Crystal & Symmetry & Functional & Calculated electronic energy gap E$_g$ in the G0W0 approximation [eV] \\
\hline
YBi2ReO8 & P-1 & G0W0@r²SCAN & 3.83 \\
CsInSiO4 & Imm2 & G0W0@r²SCAN & 5.64 \\